Within HSE06, Cr substituting for Pt in A15 Nb3Pt (Pm-3n) (1 in 8) (remark: doubtful: it includes the strain energy of another functional's geometry) is found to have a substitution energy of 2.4 eV. Within LDA, Hg on the Zn site in ScPt₆Zn (P4/mmm) (1 out of 4) (remark: doubtful: it includes the strain energy of another functional's geometry) is found to have a substitution energy of 1.5 eV. Na substituting for Li in CsLiHgTe2 (I-4m2) (1 in 5) was studied in PBEsol, where its substitution energy equals 0.3 eV. Within r2SCAN, Mn substituting for Ru in VRu2Ga (Fm-3m) (1 in 16) is found to have a substitution energy of 1.0 eV. Within r2SCAN, In substituting for Al (site 1 of 3) in Ca2MgAu3Al4 (C222) (1 in 12) is found to have a substitution energy of 0.4 eV. Within PET-OMat-S+D3(BJ) (machine-learned potential), Sn on the Sb site (next to 6 Se) in ScSbSe₂Te (P1) (1 out of 6) is found to have a substitution energy of -0.4 eV. Within HSE06, Ga on the Si site in orthorhombic dibarium silicate (1 out of 4) (remark: doubtful: it includes the strain energy of another functional's geometry) is found to have a substitution energy of 6.7 eV. Sn substituting for Ti (site 1 of 6) in Ti2CN (P3m1) (1 in 24) was studied in PBEsol, where its substitution energy equals 6.5 eV. Hf on the Ti site (12-fold site) in Ti₆Ga₂P (P6̄2m) (1 out of 18) was studied in PBEsol, where its substitution energy equals 0.5 eV. Within LDA, As on the N site in pyrite-type GeN₂ (1 out of 16) (remark: doubtful: it includes the strain energy of another functional's geometry) is found to have a substitution energy of 4.9 eV. Within HSE06, Hg on the In site in Ti₂MnIn (P4/mmm) (1 out of 8) (remark: doubtful: it includes the strain energy of another functional's geometry) is found to have a substitution energy of 0.2 eV. Ti on the Bi site in Zn₂BiVO₆ (P1̄) (1 out of 4) was studied in PBEsol, where its substitution energy equals -2.9 eV. Ta on the vanadium site in AgVO₃ (silver vanadium trioxide) (C2/c) (1 out of 8) was studied in PBEsol, where its substitution energy equals -0.9 eV. As substituting for O (site 1 of 4) in Zn2SiO4-V (Imma) (1 in 16) was studied in PBEsol, where its substitution energy equals 7.3 eV. Within MACE-MPA-0 (machine-learned potential), W on the Cr site in Y₂CrMoCSi₂ (Cm) (1 out of 4) is found to have a substitution energy of 0.2 eV. Within r2SCAN, Ga on the Sn site in Sc₅Sn₃ (P6₃/mcm) (1 out of 12) is found to have a substitution energy of 0.4 eV. Within OFR2, Ru on the Ti site in Heusler TiCu₂Al (1 out of 8) (remark: doubtful: it includes the strain energy of another functional's geometry) is found to have a substitution energy of 1.8 eV. Within HSE06, Sb on the Se site in KBiSeTe (R3m) (1 out of 7) is found to have a substitution energy of 2.4 eV. Within MACE-MPA-0 (machine-learned potential), As on the N site in Ti₂ZnN (P6₃/mmc) (1 out of 8) is found to have a substitution energy of 4.9 eV. Within HSE06, Re on the Fe site in B2 iron monosilicide (1 out of 16) is found to have a substitution energy of 0.1 eV. Within PET-MAD-S 1.6 (machine-learned potential), Au substituting for Sn in Cu2ZnSnS4 (I-4) (1 in 4) is found to have a substitution energy of 2.2 eV. Within r2SCAN, Sn on the Co site in Mn₂CoAl (F4̄3m) (1 out of 8) (remark: doubtful: the run may have ended in a false, metastable or unconverged electronic or spin state) is found to have a substitution energy of 1.6 eV. Se on the Br site (next to 2 Lu) in a sheet of LuScS₂Br₂ (1 out of 12) was studied in HSE06, where its substitution energy equals 2.4 eV. Ti substituting for U in USbS (P4/nmm) (1 in 8) was studied in PBEsol, where its substitution energy equals 1.2 eV. Sb on the Bi site (site 1 of 2) in BiS₂ (bismuth disulfide) (C2/m) (1 out of 12) was studied in HSE06+D3(BJ) (remark: doubtful: it includes the strain energy of another functional's geometry), where its substitution energy equals 0.4 eV. Ge on the P site in LiMnPO₅ (P1̄) (1 out of 4) was studied in r2SCAN, where its substitution energy equals 4.2 eV. Te on the Al site in Rh2O3(II)-type aluminium oxide (1 out of 16) was studied in SCAN+rVV10 (remark: doubtful: it includes the strain energy of another functional's geometry), where its substitution energy equals 10.8 eV. As on the In site in Pd₃In (Pm3̄m) (1 out of 8) was studied in r2SCAN, where its substitution energy equals 1.0 eV. Ru substituting for Cu in Ba2CuO3 (Immm) (1 in 5) was studied in HSE06 (remark: doubtful: it includes the strain energy of another functional's geometry), where its substitution energy equals -1.6 eV. Fe on the Pt site (site 3 of 3) in TiVPt₃Si₅ (P3m1) (1 out of 9) was studied in PBEsol, where its substitution energy equals -0.4 eV. Te substituting for S in Pb3SSe2 (C2/c) (1 in 6) was studied in HSE06 (remark: doubtful: it includes the strain energy of another functional's geometry), where its substitution energy equals 0.3 eV. Pb on the As site (site 4 of 6) in BaAs₂ (Pc) (1 out of 24) was studied in PBEsol (remark: doubtful), where its substitution energy equals 1.0 eV.